{"formula": "thermal ALD of Ru on Ru(0001) from Ru(C2H5)Cp(CO)2, then chd", "case": "doses: 10 Pa for 2 s then 100 Pa for 10 s, with 5 s purges, chd: 1,3-cyclohexadiene", "xc": "a mean-field microkinetic model on r2SCAN+rVV10//rev-vdW-DF2 (worse than guessing on published processes)", "remark": "this model missed its lab check; the model has no sink for the precursor's carbon, so any that stays limits growth; no growth of Ru, with solid C favoured; that may be false, as this functional puts deposition too far uphill", "net Ru growth per cycle (100 °C) [atoms/nm²]": 0.00, "net Ru growth per cycle (200 °C) [atoms/nm²]": 0.00, "net Ru growth per cycle (300 °C) [atoms/nm²]": 0.00, "net Ru growth per cycle (400 °C) [atoms/nm²]": 0.00}